tetragonal Co3Pd [I4/mmm], (100) face, 3.6 Å film by HISS -> D(E) averaged from about 0.2 eV below to about 0.2 eV above E_F 0.285 states/eV per atom, spin polarization ratio near the Fermi energy -1.97 %, largest on-site spin moment 2.037 μ_B
monoclinic LaY5Sb6 [C2/m] by PET-MAD-S 1.6 (machine-learned potential) -> modulus of rigidity (Hill average) 32.16 GPa, E_VRH 80.97 GPa, ν_H 0.259, polycrystalline longitudinal sound velocity 4.087 km/s, S-wave velocity of the polycrystalline material 2.331 km/s, Θ_D (elastic) 246.3 K
cubic Zr2Co6B [Fm-3m], neutral Zr-on-Co antisite defect (ZrCo), 36-atom cell, from the pure elements by PET-OMat-S (machine-learned potential) -> energy of formation 1.60 eV
cubic CsInBr3 [Fm-3m], (110) face, 12.1 Å film by DFT (PBEsol) -> E_surf 0.12 J/m2
triclinic W2Mo13 [P-1], (110) face, 8.4 Å film by HISS (remark: doubtful: a label or description may not fit the structure that was computed) -> D(E) averaged from about 0.2 eV below to about 0.2 eV above E_F 0.562 states/eV per atom
P4N3Cl11 [R3], C substituting for N, 1 in 6 by r2SCAN+rVV10 -> net spin magnetization integrated over the cell 1 μ_B, largest on-site spin moment 0.402 μ_B
tetragonal Ba5Bi2O2 [P4/mmm], neutral Ba vacancy (VBa) (13-fold site), 36-atom cell, from the pure elements by DFT (r2SCAN) (remark: doubtful) -> energy of formation 3.52 eV
As2Te3 [P-1], Bi substituting for Te (6-fold site), 1 in 21 by SCAN+rVV10 -> substitutional energy 0.83 eV
MnCo2 [Cmcm] by PET-OMat-S (machine-learned potential) -> modulus of rigidity (Hill average) 113.4 GPa, E_VRH 209.9 GPa, ν_H -0.075, polycrystalline longitudinal sound velocity 4.819 km/s, S-wave velocity of the polycrystalline material 3.525 km/s, Θ_D (elastic) 517.2 K
Heusler NbRu2Al, Cu incorporated on the Al sublattice (CuAl), 1 in 8 by HISS -> D(E) averaged from about 0.4 eV below to about 0.4 eV above E_F 0.263 states/eV per atom
hexagonal Hf6CuAs2 [P-62m] by r2SCAN+SOC (remark: doubtful: it includes the strain energy of another functional's geometry) -> formation energy -0.65 eV/atom
tetragonal Y4CSn2 [I4/mmm], (100) face, 4.7 Å film by DFT (PBEsol) -> E_surf 1.09 J/m2
tetragonal YbNi2Si2 [I4/mmm] by DFT (r2SCAN) (remark: doubtful: the average over energy may be far from the value at the Fermi level itself, and can even change the other way) -> D(E) averaged from about 0.4 eV below to about 0.4 eV above E_F 2.420 states/eV per atom
monoclinic VIr2Te3Se3 [Cm] by DFT (r2SCAN) -> calculated density 8.668 g/cm³, mean nearest-neighbor separation 2.548 Å, lattice constant a 19.32 Å, cell parameter along the b axis 3.915 Å, unit-cell parameter c 5.347 Å, conventional unit-cell parameter β 91.08 °
monoclinic Sr2Pd4BiSb [C2/c] by PET-OMat-S (machine-learned potential) -> formation energy -0.67 eV/atom
tetragonal Ir8Cu [I4/mmm], (100) face, 8.1 Å film by hybrid DFT (HSE06) -> D(E) averaged from about 0.2 eV below to about 0.2 eV above E_F 0.848 states/eV per atom